First-principles data

Q: What does r2SCAN+rVV10//rev-vdW-DF2 give for the elementary step Mo(CH2CHCH2)(CO)2* + * → Mo(CO)2* + CH2CHCH2* on Mo(321) (remark: the same calculation in rev-vdW-DF2 missed its lab check; the barrier may be far too high, as the path may not begin at the reactant's lowest pose; DFT didn't follow the whole path)?
A: The activation energy (E$_{a}$) relative to the adsorbed reactant state is 1.02 eV.

Q: What does r2SCAN+rVV10//rev-vdW-DF2 give for CHCHC(CC)CHCHCC(a) → CCHC(CC)CHCHCC(a) + H(a) on the Ru(0001) facet (remark: the same calculation in rev-vdW-DF2 missed its lab check)?
A: The activation energy (E$_{a}$) relative to the adsorbed reactant state is 0.50 eV.